First-principles data

Compound	Symmetry	Method	Result
Hg2Zn4S2Te3Se	Cm	PBEsol	theoretical density 6.310 g/cm^3; mean nearest-neighbour distance 2.473 Å; a-axis lattice constant 21.89 Å; b-axis lattice constant 4.184 Å; length of lattice vector c 7.236 Å; interaxial angle β in the conventional cell 109.3 deg
TiNbTa4Ni2Al16	Fmm2	r2SCAN	theoretical density 6.377 g/cm^3; mean nearest-neighbour distance 2.691 Å; a-axis lattice constant 7.853 Å; b-axis lattice constant 7.861 Å; length of lattice vector c 23.85 Å; mean Ti–neighbor distance (12 nearest neighbors) 2.784 Å
Pd6NiAg2Sn3	C2/m	PBEsol	theoretical density 11.12 g/cm^3; mean nearest-neighbour distance 2.747 Å; a-axis lattice constant 9.624 Å; b-axis lattice constant 5.721 Å; length of lattice vector c 6.888 Å; interaxial angle β in the conventional cell 92.36 deg
ordered CsMg0.5Zn0.5AgS2	C222	HSE06	theoretical density 4.194 g/cm^3; mean nearest-neighbour distance 2.629 Å; a-axis lattice constant 6.148 Å; b-axis lattice constant 14.16 Å; length of lattice vector c 6.362 Å; mean Mg–neighbor distance (4 nearest neighbors) 2.460 Å
ordered Cd0.6Zn0.4Te	Cm	HSE06	theoretical density 5.621 g/cm^3; mean nearest-neighbour distance 2.734 Å; a-axis lattice constant 14.97 Å; b-axis lattice constant 4.511 Å; length of lattice vector c 11.09 Å; interaxial angle β in the conventional cell 119.2 deg
Fe3Co4PdB8	P1	PBEsol	theoretical density 7.835 g/cm^3; mean nearest-neighbour distance 1.949 Å; a-axis lattice constant 3.939 Å; b-axis lattice constant 5.224 Å; length of lattice vector c 6.141 Å; mean Pd–neighbor distance (7 nearest neighbors) 2.207 Å
LiZr2N3	P-3m1	r2SCAN	theoretical density 5.399 g/cm^3; mean nearest-neighbour distance 2.205 Å; mean Zr–neighbor distance (6 nearest neighbors) 2.244 Å
Zr5SeS3	Cm	r2SCAN	theoretical density 5.565 g/cm^3; mean nearest-neighbour distance 2.666 Å; a-axis lattice constant 14.48 Å; b-axis lattice constant 3.583 Å; length of lattice vector c 10.04 Å; interaxial angle β in the conventional cell 133.7 deg
Ag3Al2GaS6	P31m	HSE06	theoretical density 4.777 g/cm^3; mean nearest-neighbour distance 2.414 Å; a-axis lattice constant 6.122 Å; length of lattice vector c 6.851 Å; mean Al–neighbor distance (6 nearest neighbors) 2.420 Å; mean Ga–neighbor distance (6 nearest neighbors) 2.460 Å
Mg2HgHf3Ti3Ag3	Cmm2	PBEsol	theoretical density 9.283 g/cm^3; mean nearest-neighbour distance 2.862 Å; a-axis lattice constant 4.276 Å; b-axis lattice constant 12.92 Å; length of lattice vector c 8.107 Å; mean Mg–neighbor distance (12 nearest neighbors) 2.987 Å
W2Ta5Mo	P4/mmm	r2SCAN	theoretical density 16.62 g/cm^3; mean nearest-neighbour distance 2.802 Å; mean Mo–neighbor distance (8 nearest neighbors) 2.794 Å; mean Ta–neighbor distance (8 nearest neighbors) 2.814 Å
ScU3Co6Ge2	P3m1	PBEsol	theoretical density 12.51 g/cm^3; mean nearest-neighbour distance 2.501 Å; a-axis lattice constant 5.060 Å; length of lattice vector c 7.528 Å; mean U–neighbor distance (16 nearest neighbors) 2.907 Å; mean Sc–neighbor distance (16 nearest neighbors) 2.924 Å
MnNi4Si6	I-42m	r2SCAN	theoretical density 5.187 g/cm^3; mean nearest-neighbour distance 2.262 Å; a-axis lattice constant 5.989 Å; length of lattice vector c 8.180 Å; mean Si–neighbor distance (4 nearest neighbors) 2.300 Å
Pd12Al3Cd	Im-3m	r2SCAN	theoretical density 10.24 g/cm^3; mean nearest-neighbour distance 2.724 Å; a-axis lattice constant 7.813 Å; mean Cd–neighbor distance (12 nearest neighbors) 2.807 Å; mean Al–neighbor distance (12 nearest neighbors) 2.748 Å
ordered BeZnTe0.5Se1.5	Pm	PBEsol	theoretical density 5.113 g/cm^3; mean nearest-neighbour distance 2.321 Å; a-axis lattice constant 6.406 Å; b-axis lattice constant 3.859 Å; length of lattice vector c 6.744 Å; interaxial angle β in the conventional cell 90.42 deg
ordered Ba0.5Sr0.5PdPb3	Amm2	r2SCAN	theoretical density 9.408 g/cm^3; mean nearest-neighbour distance 2.925 Å; a-axis lattice constant 7.172 Å; b-axis lattice constant 7.185 Å; length of lattice vector c 11.52 Å; mean Sr–neighbor distance (17 nearest neighbors) 3.851 Å
K3Na3BiSb	Cm	PBEsol	theoretical density 2.999 g/cm^3; mean nearest-neighbour distance 3.338 Å; a-axis lattice constant 23.38 Å; b-axis lattice constant 5.573 Å; length of lattice vector c 9.646 Å; interaxial angle β in the conventional cell 114.4 deg
ordered Cs0.5K0.5OsF6	R-3m	r2SCAN	theoretical density 4.860 g/cm^3; mean nearest-neighbour distance 2.030 Å; a-axis lattice constant 7.796 Å; length of lattice vector c 15.20 Å; mean Cs–neighbor distance (12 nearest neighbors) 3.133 Å; mean K–neighbor distance (12 nearest neighbors) 2.930 Å
Al3In2NAs3Sb	Cm	r2SCAN	theoretical density 4.905 g/cm^3; mean nearest-neighbour distance 2.314 Å; a-axis lattice constant 21.21 Å; b-axis lattice constant 3.938 Å; length of lattice vector c 5.610 Å; interaxial angle β in the conventional cell 104.2 deg
Hf5ScRu4Ni2	I4/mmm	PBEsol	theoretical density 12.53 g/cm^3; mean nearest-neighbour distance 2.748 Å; a-axis lattice constant 4.509 Å; length of lattice vector c 19.02 Å; mean Sc–neighbor distance (8 nearest neighbors) 2.781 Å; mean Hf–neighbor distance (8 nearest neighbors) 2.751 Å
ordered SnGe1.5Si0.5C	Pm	r2SCAN	theoretical density 5.348 g/cm^3; mean nearest-neighbour distance 2.060 Å; a-axis lattice constant 6.186 Å; b-axis lattice constant 3.715 Å; length of lattice vector c 6.856 Å; interaxial angle β in the conventional cell 90.39 deg
ordered Ag2Al0.25Ga0.75	Cm	PBEsol	theoretical density 9.327 g/cm^3; mean nearest-neighbour distance 2.809 Å; a-axis lattice constant 8.175 Å; b-axis lattice constant 7.897 Å; length of lattice vector c 6.394 Å; interaxial angle β in the conventional cell 108.5 deg
Mg4Pt2Ag5Pd	Cm	r2SCAN	theoretical density 9.377 g/cm^3; mean nearest-neighbour distance 2.773 Å; a-axis lattice constant 7.881 Å; b-axis lattice constant 8.268 Å; length of lattice vector c 6.472 Å; interaxial angle β in the conventional cell 107.9 deg
ordered Ta0.25Nb0.75FeCoGa	P-43m	PBEsol	theoretical density 9.883 g/cm^3; mean nearest-neighbour distance 2.535 Å; a-axis lattice constant 5.860 Å; mean Nb–neighbor distance (8 nearest neighbors) 2.538 Å; mean Ta–neighbor distance (8 nearest neighbors) 2.536 Å